Calculated properties

Mn5PtC2 (space group Immm); GGA-PBEsol; magnetic moment per atom: 0.76 μB per atom
Al₃Co₂ (space group R-3m); r2SCAN+rVV10; magnetic moment per atom: 0.38 μB per atom
BeMnSe₂ (space group P-4m2); HSE; magnetic moment per atom: 1.25 μB per atom
(11-20)-oriented Cu₂Co₅ surface (space group R-3m), 4.9 Å thick film; r2SCAN+rVV10; magnetic moment per atom: 1.37 μB per atom
(010)-oriented IrV₂WO₈ surface (space group Imm2), 9.9 Å thick film; EV93; magnetic moment per atom: 0.19 μB per atom
Cu₃Pd₃Cr, thin film exposing the (0001) face, film thickness ~11 Å, plane indexed on the ordered lattice, V replacing the outermost Cr atoms; r²SCAN; magnetic moment per atom: 0.50 μB per atom
(010)-oriented AlMnB surface (space group C2/m), 7.3 Å thick film; GGA-PBEsol; magnetic moment per atom: 0.30 μB per atom
WIr3Co2, (110) film, about 8 Å thick (on the ordered crystal's own axes), with Ni for the outermost Co; GGA-PBEsol; magnetic moment per atom: 0.27 μB per atom
(110)-oriented Ga₆CrLa₂ surface (space group Fm-3m), 6.3 Å thick film; GGA-PBEsol (remark: not the ground state); magnetic moment per atom: 0.45 μB per atom
(001)-oriented FeLaF₆ surface (space group Fm-3m), 8.5 Å thick film; HSE; magnetic moment per atom: 0.62 μB per atom
(0001)-oriented NiFe₃ surface (space group R-3m), 4.0 Å thick film; LDA; magnetic moment per atom: 2.28 μB per atom
In4Fe3RuGa4 (space group Imm2); r²SCAN; magnetic moment per atom: 0.50 μB per atom